Simulation summary

Calculations on MoCoSi in F-43m with revPBE yield a largest local magnetic moment (spin contribution) of 0.155 μ_B.

Calculations on the (111) facet of CeB6 in Pm-3m (film thickness 4.7 Å) with DFT-PBEsol yield a largest local magnetic moment (spin contribution) of 0.488 μ_B.

With DFT-r2SCAN, we obtain for a neutral O vacancy in NaNO2 in Imm2 (32-atom cell) (remark: doubtful) a largest local magnetic moment (spin contribution) of 0.917 μ_B.

Calculations on HfTi2VO8 in P-1 with AM05 yield a largest local magnetic moment (spin contribution) of 0.892 μ_B.